compound & space group & method & result \\
\hline
CoCl$_{3}$O$_{6}$ & P$\bar{1}$, no. 2 & r2SCAN+U & density 2.65 g/cm^3; formation energy with respect to competing phases 52 meV atom⁻¹ \\
Ag$_{4}$SO$_{4}$ & I$\bar{4}$, no. 82 & r2SCAN+D4 & density 6.40 g/cm^3; formation energy with respect to competing phases 87 meV atom⁻¹ \\
MnGdO$_{3}$ & Pnma, no. 62 & r2SCAN+U+rVV10 & density 7.49 g/cm^3; formation energy with respect to competing phases -76 meV atom⁻¹ \\
BaCdSe$_{2}$O$_{8}$ & P321, no. 150 & r²SCAN & density 4.61 g/cm^3; cohesive energy of the solid 3.97 eV per atom \\